r2SCAN predicts that the (010) surface plane of O4 Sc1 Ta1 (space group Pnc2, #30) (O termination above O and ScTa, from the bulk band edges) has an electron affinity of 4.0 eV.